First-principles data

HSE run on tetragonal Mg-Ti-Zn compound MgTiZn [P4/nmm] finished: density of states within about 0.2 eV of the Fermi energy = 0.470 states/eV per atom